Computed values

Q: What does optB88-vdW//rev-vdW-DF2 give for HCOOH* → COOH* + H* on Mo(110) already carrying 7.1 × 10¹⁴ F adatoms/cm² (1.12 nm² cell) (remark: the same calculation in rev-vdW-DF2 missed its lab check on clean surfaces' barriers; the barrier may be too high, as the path starts above the reactants' lowest state; the layer rearranges into a higher form than its reference, and a lower one may exist)?
A: The activation energy of the reverse reaction from the separately adsorbed products is 0.72 eV and the E_TS(covered) − E_TS(clean), both relative to the gas phase is 0.49 eV.

Q: What does rev-vdW-DF2 give for layer of H adatoms on the (0001) surface of Ti5Si3 with mixed Si-Ti termination (1.44 nm² cell) (remark: lies above a mixture of thinner and denser layers in rev-vdW-DF2)?
A: The WF at 8.3 per nm² is 4.30 eV, the average Bader charge per adsorbate at a coverage of 8.3 nm⁻² is -0.62 e, the WF at 12.5 per nm² is 4.31 eV and the average Bader charge per adsorbate at a coverage of 12.5 nm⁻² is -0.61 e.

Q: What does r²SCAN ΔSCF on r²SCAN+rVV10 geometries give for a Sn atom (bonded to 4 F, and to 2 O of the surface) of intact adsorbed SnF4 on α-cristobalite SiO2(101) with 4.9 single silanols per nm² (coverage 0.61 per nm²) (remark: its lab check passed, but had no case like this; its calibration, in a metal, may not carry over)?
A: The tin 3d5/2 ionisation energy referred to the adsorbate-free surface's vacuum level after calibration against a single measured line is 493.94 eV.

Q: What does HSE06 (relaxed in HSE06) + transition-state theory with r²SCAN prefactors give for oxygen vacancy in low-density amorphous InGaZnO4 (5.24 g/cm³) (168-atom sample no. 6) (remark: a learned potential made the glass; not checked against measurements; corrected for the glass's own relaxation)?
A: The trap-limited defect diffusivity at 100 °C as log10(D in cm²/s), E_F at the CBM, trapping in charge state 0 is -29.1, the trap-limited defect diffusivity at 200 °C as log10(D in cm²/s), E_F at the CBM, trapping in charge state 0 is -22.8, the trap-limited defect diffusivity at 300 °C as log10(D in cm²/s), E_F at the CBM, trapping in charge state 0 is -18.6 and the trap-limited defect diffusivity at 400 °C as log10(D in cm²/s), E_F at the CBM, trapping in charge state 0 is -15.7.

Task: estimate the B3LYP-D4/C-PCM result for the third transition state in the aqueous cleavage of the Al-O bond of Al(OH)2(H2O)-OSi(OH)3 (a cluster model of a silicate of Al) by H3PO4 (3 further explicit waters, etchant at 1 mol/L, a path on which the metal first binds the new group; at this point: 2 H transfers).
Answer: Al–O distance to the leaving group 1.906 angstrom and magnitude of the imaginary vibrational frequency 470 cm-1

Q: What does optB88-vdW//rev-vdW-DF2 give for the surface reaction RuO3(OH)* + H* ⟶ RuO3* + H2O* on the Ru(0001) slab (remark: the same calculation in rev-vdW-DF2 missed its lab check; a lower path, on which other bonds change too, may exist)?
A: The barrier height from the separately adsorbed reactants is 1.56 eV.

Task: estimate the DD-PBE0 result for F_O in amorphous In-Ga-Zn-O (In:Ga:Zn = 2:1:3) (at an O site originally bonded to In at 2.15 Å, In at 2.18 Å, In at 2.22 Å, In at 2.28 Å, Fermi level at the conduction band minimum, against ½F2 and ½O2) (remark: a learned potential made the glass; not checked against measurements; one site in one model; includes a lasting rearrangement of the glass).
Answer: defect formation energy, q = -1 0.69 eV

Task: estimate the HSE06 (partly with r²SCAN force constants) + T-matrix and Boltzmann transport result for substitutional iron on the aluminum site in wurtzite aluminum nitride (neutral, 5 unpaired electrons, 1e20 defects/cm³, averaged over directions) (remark: the same calculation in r2SCAN missed its lab check; leaves out scattering by the defect's spin or reorientation).
Answer: relative reduction in κ_ph (300 K) 41 % and increase in thermal resistivity at 300 K 2.1 m K/kW

Q: What does r²SCAN+rVV10 give for the reaction O-H* + AlMe2Cl → O-AlMeCl* + CH4 (first ligand exchange) on hydroxylated monoclinic HfO2(-111), with 2.3 terminal OH and 2.3 bridging OH per nm² (1.31 nm² cell)?
A: The ΔZPE (adsorbed reactants → transition state) is -0.13 eV, the ΔZPE‡ relative to the separated reactants is -0.02 eV, the zero-point correction to the adsorption energy of the unreacted molecule is 0.11 eV and the ZPE contribution to ΔE_rxn (separated products relative to separated reactants) is 0.04 eV.

Q: What does r²SCAN with HSE06 band edges give for substitutional phosphorus on the aluminum site in α-aluminium oxide?
A: The ZPL for capture of a valence-band hole (initial charge state 0) is 4.57 eV, the relaxation energy for hole capture in charge state 0 is 1.64 eV, the mean phonon energy of the q → q + 1 hole-capture transition with q = 0 is 82 meV, the Huang–Rhys factor S (lower bound, hole capture, q = 0) is 20.1, the classical barrier for nonradiative hole capture in charge state 0 is 1.31 eV and the FWHM at 300 K of the luminescence from hole capture by a centre of charge 0 is 0.90 eV.

Q: What does r²SCAN give for platinum diffusion along the Σ5 (310)[001] symmetric tilt grain boundary in fcc copper (remark: this method missed its lab check)?
A: The E_m of the substitutional Pt–Cu vacancy pair along [001] is 0.89 eV, the E_m of the substitutional Pt–Cu vacancy pair along [1-30] is 1.08 eV, the barrier to platinum migration by an interstitial or interstitialcy mechanism along [001] is 1.08 eV and the barrier to platinum migration by an interstitial or interstitialcy mechanism along [1-30] is 1.18 eV.

Task: estimate the DD-r²SCAN result for the lithium interstitial in hexagonal gallium(III) nitride (in its lowest form at each charge) (remark: not checked against measurements).
Answer: P_min (q = +1, E_F at VBM), lowest principal value of the elastic dipole tensor P_ij (P > 0 for expansion) 4.0 eV, P_2 (principal elastic dipole components ordered P_1 ≤ P_2 ≤ P_3, positive = expansive), q = +1, E_F = E_VBM 7.4 eV and largest principal value of the elastic dipole tensor in charge state +1 with the Fermi level at the VBM (positive for lattice expansion) 7.4 eV

Q: What does binary-encounter-Bethe (BEB) theory on Hartree-Fock orbitals with an ωB97M-V threshold give for gaseous RuF5 (name: ruthenium pentafluoride) (remark: not checked against measurements; its ionization threshold is unsure; Hartree-Fock's electronic state may differ from DFT's)?
A: The total ionisation cross section σ_ion for 15 eV electrons is 0.0961 Å², the total ionisation cross section σ_ion for 20 eV electrons is 0.574 Å², the total ionisation cross section σ_ion for 30 eV electrons is 2.91 Å², the total ionisation cross section σ_ion for 50 eV electrons is 5.84 Å², the total ionisation cross section σ_ion for 70 eV electrons is 7.22 Å² and the total ionisation cross section σ_ion for 100 eV electrons is 8.02 Å².

Q: What does harmonic transition-state theory on RPBE//rev-vdW-DF2 give for bond scission in SiClF* yielding SiCl* + F* on hexagonal MoSi2(10-11) terminated by Si atoms?
A: The lg(k_fwd/s⁻¹) at 200 °C is 8.2, the lg(k_fwd/s⁻¹) at 300 °C is 8.9, the lg(k_fwd/s⁻¹) at 400 °C is 9.4 and the 300 °C reverse rate constant per site at unit coverages, log10(k/s⁻¹) is 8.0.

Q: What does r²SCAN give for carbon incorporated interstitially at the boundary between (011) twins in the C54 phase of TiSi2 (3.53 solute atoms per nm², with a the shortest axis and c the longest)?
A: The shortest C–Si interatomic distance is 1.92 angstrom, the Bader charge on the carbon solute is -2.68 e and the GB expansion along the plane normal, referenced to the clean GB is 0.10 angstrom.

Task: estimate the transition-state theory on HSE06-D3(BJ)//r²SCAN+rVV10 result for methoxo(methyl)bis(methylcyclopentadienyl)hafnium adsorbed on amorphous TiO2 with 4.1 OH per 100 Å² of surface (1.46 nm² cell) (remark: not checked against measurements; one patch of a glass that a learned potential made).
Answer: Arrhenius activation energy E_a,des for desorption of the intact molecule, T = 250 °C 1.64 eV, log10 of the rate coefficient for molecular desorption in s⁻¹ at 150 °C 2.3, log10 of the rate coefficient for molecular desorption in s⁻¹ at 250 °C 6.0, log10 of the rate coefficient for molecular desorption in s⁻¹ at 350 °C 8.6 and log10 of the rate coefficient for molecular desorption in s⁻¹ at 450 °C 10.4

Q: What does harmonic transition-state theory on optB88-vdW//rev-vdW-DF2 give for the fragmentation of Ir(211)-bound SiHOC(CF3)(CHC(CF3)(O)) into SiH and hexafluoroacetylacetonate (hfac) adsorbates (hfac: hexafluoroacetylacetonate) (remark: the same calculation in rev-vdW-DF2 missed its lab check on barriers)?
A: The lg(k_fwd/s⁻¹) at 200 °C is 6.0, the lg(k_fwd/s⁻¹) at 300 °C is 7.2, the lg(k_fwd/s⁻¹) at 400 °C is 8.1 and the 300 °C reverse rate constant per site at unit coverages, log10(k/s⁻¹) is 2.9.

Task: estimate the PBE0-D3(BJ) result for gaseous AsCl2(SH).
Answer: shortest As-Cl distance, centre to ligand 2.171 angstrom, longest As–Cl coordination distance at the As center 2.188 angstrom, As-L bond length (L bound through S) 2.230 angstrom, intrinsic atomic orbital charge on the central As 0.70 e and q_Bader(As), central atom 1.22 e

Task: estimate the PBE0-D3(BJ)/SMD//B3LYP-D4 with 12 explicit outer waters result for the reaction [Sr(H2O)9]²⁺ ⇌ [Sr(OH)(H2O)7]⁺ + H2O + H⁺ in aqueous solution (remark: the same calculation in ωB97M-V/SMD missed its lab check; the method's mean absolute error on like measurements is 2.2 log units).
Answer: pK_a at 25 °C 10.3

Q: What does r²SCAN give for O on N's site next to a vacancy of B in BN in F-43m (charge -2) (remark: such values missed their lab check, which had only other elements)?
A: The initial-state B 1s BE shift vs. the perfect crystal (avg. of 3 atoms, 1.9 Å from defect center) is -0.43 eV, the initial-state B 1s BE shift vs. the perfect crystal (avg. of 4 atoms, 2.7 Å from defect center) is -1.73 eV and the initial-state B 1s BE shift vs. the perfect crystal (avg. of 3 atoms, 3.2 Å from defect center) is -1.80 eV.

Q: What does r²SCAN+rVV10 give for the reaction P-O + HCl → P-Cl + H-O of one molecule with one P-O bond in PSG with a cation fraction P/(P + Si) of 1/9 (model Si32P4O74) (at one 1.58 Å bond picked for a low transition state, with the attacked P bonded to 4 O, and the leaving O to 1 P and 1 Si at an angle of 137° to the bond, with the molecule beside it, before it reacts) (remark: the glass is a bond-switching model)?
A: The P···O separation of the attacked centre and the leaving atom is 1.56 angstrom, the distance between the attacked P and the Cl of the molecule is 3.28 angstrom, the distance between the attacking molecule's chlorine and the transferring hydrogen is 1.35 angstrom and the distance between the leaving O and the transferred H is 3.80 angstrom.

Q: What does HSE06 give for a complex of substitutional phosphorus on the silicon site and the hydrogen interstitial in β-silicon nitride (charge -1, spin 1/2, about C1 symmetry, nucleus: Si with 4 N at 1.72 to 1.74 Å, 2.59 Å from the atom with the most spin) (remark: this charge is never the stable one)?
A: The N↑ − N↓ in the atom's Voronoi cell is 0.036 electrons, the s-projected spin magnetization within the atom's PAW sphere is 0.002 electrons, the atomic p spin population ρ_p (PAW sphere) is 0.003 electrons and the d-orbital spin population in the atom's PAW sphere is 0.010 electrons.

Task: estimate the transition-state theory on optB88-vdW//r²SCAN+rVV10 result for the reaction O-[C4H12NSi]* + HfCl4 → O-HfCl3* + [C4H12NSi]Cl at a full inhibitor layer of bis(dimethylamino)dimethylsilane (bound by SiMe2(NMe2)2 + H* → SiC4H12N* + C2H7N; 3.1 per nm²), less one molecule per cell, on amorphous Ta2O5 with 4.7 OH per 100 Å² of surface (1.27 nm² cell, gas at 10 Pa) (remark: not checked against measurements; one patch of a glass that a learned potential made; other bonds change too; the slab has a lower form; with estimated vibrations).
Answer: log10 of the net rate per site in s⁻¹ at 150 °C, ignoring competing reactions -9.9, log10 of the net rate per site in s⁻¹ at 250 °C, ignoring competing reactions -8.2 and log10 of the net rate per site in s⁻¹ at 350 °C, ignoring competing reactions -7.0

Q: What does HSE06 give for freestanding 1T-HfS2 monolayer with one S vacancy (remark: such sites, shapes and spins missed their lab check)?
A: The net spin magnetic moment (q = +2) is 0.0 μB.

Q: What does LDA give for rutile TiO2 with 2 Al for Ti and 1 O vacancy in 8 formula units (lowest arrangement found, (110) film at 0% biaxial strain, space group Cm, the ideal rutile cell's axes a ≤ b) (remark: not checked against measurements)?
A: The lattice constant a is 4.504 angstrom, the lattice parameter b is 4.504 angstrom, the c is 2.927 angstrom, the V/f.u. is 29.69 Å3 and the largest cell-angle deviation Δθ_max from 90° is 1.7 degrees.

Q: What does r²SCAN+rVV10 give for the reaction Si-O + H2O → Si-OH + H-O of one molecule with one Si-O bond in organosilicate glass (SiCOH) with two methyl groups to three Si (modelled as Si27C18O45H54) (at one 1.61 Å bond picked for a low transition state, with the attacked Si bonded to 4 O, and the leaving O to 2 Si at an angle of 133° to the bond, with the molecule beside it, before it reacts) (remark: the glass is a bond-switching model)?
A: The net Bader charge of the silicon atom under attack is 3.27 e, the QTAIM charge of the leaving O atom is -1.63 e, the QTAIM charge of the molecule's O atom is -1.27 e and the Bader charge on the transferred H atom is 0.63 e.

Task: estimate the CCSD(T)//ωB97X-D3(BJ) result for gas-phase ligand exchange between TiCl4 and SiH(CH3)3 to form TiHCl3 and SiCl(CH3)3 (remark: not checked against measurements; its basis overbinds saddles with such heavy atoms, so the barrier is probably too low).
Answer: activation enthalpy ΔH‡ at 298 K for the singlet pathway from isolated reactants 101.1 kJ/mol

Task: estimate the PBE0-D3(BJ) result for the gas-phase reaction GeH3(CF3) → GeH3 + CF3.
Answer: bond strength as the dissociation enthalpy at T = 298 K 302.7 kJ/mol and entropy of reaction at 298 K and 1 bar 168 J/(mol K)

Q: What does transition-state theory on rev-vdW-DF2//r²SCAN+rVV10 give for bis(ethylcyclopentadienyl)ruthenium adsorbed on a full inhibitor layer of butylphosphonic acid (bound by BuPO3H2 + H* → PC4H10O3* + H2; 5.1 per nm²) on silicon (100) surface, 2×1 dimer reconstruction, with one hydrogen atom on each dimer atom (1.18 nm² cell, gas at 10 Pa) (remark: not checked against measurements; with estimated vibrations)?
A: The lg θ_eq for molecular adsorption at 250 °C, with no reactions considered is -9.9.

Q: What does r²SCAN+SOC give for RhSi (rhodium silicide) in Pnma (remark: not checked against measurements)?
A: The total EPC strength λ is 0.324, the transport electron-phonon coupling constant λ_tr along a is 0.372, the transport electron-phonon coupling constant λ_tr along b is 0.310, the transport EPC constant λ_tr (c axis) is 0.355 and the logarithmic mean phonon energy, ω_log is 15.0 meV.

Q: What does r²SCAN give for tetragonal pentamolybdenum trisilicide (remark: not checked against measurements)?
A: The square of the intraband plasma energy along the a axis is 12.5 eV² and the (ħω_p,c)² is 10.4 eV².

Task: estimate the HSE06 on r²SCAN geometries result for an O atom (bonded to 1 In and 2 Ga; 2.98 Å from the defect) at an O vacancy (charge 0; the missing O was bonded to 1 Ga and 2 Zn; nearest metals Zn at 1.5 Å, Ga at 1.6 Å, Zn at 1.8 Å, Zn at 3.4 Å and In at 3.6 Å) in non-crystalline In–Ga–Zn oxide with [In]:[Ga]:[Zn] = 1:1:4 (remark: such values missed their lab check; a learned potential made the glass).
Answer: C_Q(¹⁷O) 5.33 MHz